Calculated properties

Within RPBE, C at the (10-12)[1-210] symmetric tilt grain boundary in hcp Ru (one solute atom per 0.69 nm²) (remark: the same calculation in r2SCAN missed its lab check) is found to have a ΔE_seg for the lowest-energy segregation site, bulk Ru interstitial reference (negative = attractive) of -0.70 eV.